DFT results

We ran PBEsol on r2SCAN geometries on Ge<sub>i</sub> in Mo<sub>3</sub>Si (space group #223) (remark: not checked against measurements) and found that its solution energy of Ge relative to bulk Ge is 6.28 eV.
We ran r2SCAN-D4/SMD//B3LYP-D4 on the reaction of H<sub>2</sub>O<sub>2</sub> with Al(OH)<sub>2</sub>(PH<sub>2</sub>)(H<sub>2</sub>O) in water to give H<sub>2</sub>O and Al(OH)<sub>2</sub>(OPH<sub>2</sub>)(H<sub>2</sub>O) (in pure water, 1 M undissociated molecules, continuum solvation only) (remark: checked against only a few measurements) and found that its ΔG at 25 °C is -402.6 kJ mol⁻¹.
We ran HSE06 ΔSCF on r2SCAN+rVV10 geometries on an I atom (bonded to Si, and to Si of the surface; one of 2 alike) of intact adsorbed SiH2I2 on clean β-Si<sub>3</sub>N<sub>4</sub>(0001) slab (coverage 0.67 × 10¹⁴ cm⁻²) (remark: not checked against measurements; the surface is metastable, as it has a lower form; at best metastable, as a reacted form is lower) and found that its I 3d5/2 core-electron binding energy shift (ΔCEBE) relative to I bound to Si in an isolated SiH<sub>2</sub>I<sub>2</sub> molecule is 0.41 eV.
We ran rev-vdW-DF2 on the band of the Ge-N stretch of N bonded to two C and Ge (the higher in wavenumber of 2 such; one mode per cell) at the reacting site after the step Hf(NEtMe)4 → Hf(NEtMe)3* + NEtMe* on adsorbate-free Ge(100) with tilted dimers in a p(2×2) arrangement (computational cell 1.3 nm² in area) (remark: the product may have lower forms) and found that its average length of the stretching bonds is 1.889 angstrom.
We ran r2SCAN + harmonic transition-state theory on N migration by the interstitial mechanism in Ta2C (space group P-3m1) (in the slowest direction, along [001]) (remark: not checked against measurements; one saddle of the network is mostly a move of host atoms, with an assumed prefactor) and found that its log₁₀[D(100 °C)/(m² s⁻¹)] is -58.8, its log₁₀[D(400 °C)/(m² s⁻¹)] is -35.0, its log₁₀[D(800 °C)/(m² s⁻¹)] is -24.0, its activation energy for diffusion from the Arrhenius slope at 400 °C is 3.96 eV and its log10 of the diffusion pre-exponential factor D<sub>0</sub> (m²/s) at 400 °C is -5.4.
We ran r2SCAN+rVV10 on the reaction AlCl3(CO)* + CO(g) → AlCl3(CO)2* at a top Al atom (originally bonded to 3 O) on pristine amorphous Al<sub>2</sub>O<sub>3</sub> surface (periodic surface cell, 1.11 nm² in area) (remark: not checked against measurements; a state may be metastable; one patch of a glass that a learned potential made) and found that its ligand-uptake reaction energy is 0.24 eV.
When Co(CO)<sub>3</sub>(NO) adsorbed on a silicon-terminated CoSi<sub>2</sub>(111) slab precovered with 5.4 cobalt atoms per nm² (slab area 1.12 × 10⁻¹⁴ cm² per cell) is calculated with rev-vdW-DF2 (remark: this method missed its lab check on clean surfaces; an adsorbed state may be short-lived; it may split as it lands), the ΔE<sub>ads</sub> (negative for stable adsorption) is -2.79 eV.
We ran DD-r2SCAN on Sr<sub>Zr</sub> in monoclinic ZrO<sub>2</sub> (space group #14) (spin magnetic moments of 0 and 1 μB in charge states 0 and -1, respectively, metastable in charge state 0) (remark: a lower electronic state was found; one charge is never the lowest (negative U); the host also self-traps holes; from an extrapolated curve; such barriers missed their lab check, and real ones can be far lower) and found that its Marcus barrier for valence-band hole capture by the -1 charge state is 0.23 eV.
We ran DFT (r2SCAN) on the Ge<sub>Si</sub>-Cl<sub>i</sub> associate in Si (spin-polarized, total moment 0 μB at charge state +1 and 1 μB at charge state 0) (remark: the pair isn't bound at some charges; depends on the cell's size; such barriers missed their lab check, and real ones can be far lower) and found that its nonradiative electron capture barrier in the Marcus approximation, charge state +1 before capture is 0.00 eV.
When GaAlAs<sub>2</sub>:Be (P-4m2, [Be] = 3.4×10²⁰ cm⁻³, 3.12% of Ga sites) (atomically ordered alloy, neutral dopants on a regular lattice, r2SCAN cell of the dopant-free crystal, SOC off) is calculated with LAK on r2SCAN geometries (remark: not checked against measurements), the number of free holes contributed by each dopant atom is 1.
When the substitutional-interstitial Ru-N pair (Ru on the Cu site) in CuAl<sub>2</sub> (space group #140) (θ-type cell of 96 sites, r = 3.22 Å, 2 common host neighbours, 4 Al around N) is calculated with DFT (r2SCAN) (remark: not checked against measurements), the binding energy E<sub>b</sub> (positive values indicate an attractive interaction) is -0.133 eV.
We ran HSE06 ΔSCF on r2SCAN+rVV10 geometries on an Al atom (in C3H8AlO2; bonded to 2 O, and to 2 O of the surface) of the adsorbed product of the step O-AlMe(OiPr)* + H2O → O-Al(OH)(OiPr)* + CH4 (earlier: AlMe2(OiPr) monomer binds at O-H and loses Me as CH4) on amorphous Ta2O5 with 4.7 OH per nm² (coverage 0.79 per nm²) (remark: not checked against measurements; one small patch, and a learned potential made the glass; the surface is metastable, as it has a lower form; the product may have lower forms) and found that its Al 2p3/2 BE shift from Al coordinated to O and 2 C in dimethylaluminum isopropoxide (DMAI) vapor is -0.87 eV.